{"compound": "LaMgNi2Zn2", "space_group": "P-3m1", "method": "r²SCAN", "zinc 3d occupation number per atom": 10, "normalized first moment of the occupied Zn 3d projected density of states about E_F [eV]": -7.36}